DFT results

CoMoGe in Pnma, #62, at 6 GPa | DFT (PBEsol) | density of states within about 0.4 eV of the Fermi energy 0.895 states/eV per atom